Simulation summary

Calculations on SrMgAu2Si2 (P-3m1) with DFT-r2SCAN yield a DOS near E_F (about ±0.2 eV) of 0.350 states/eV per atom, a ħω_p (directional average) of 4.644 eV, a Drude plasma frequency for light polarized in the basal plane of 4.903 eV, an unscreened plasma frequency along c of 4.076 eV, a directionally averaged resistivity–mean free path product of 16.76 10⁻¹⁶ Ω m² and a basal-plane ρλ of 15.92 10⁻¹⁶ Ω m².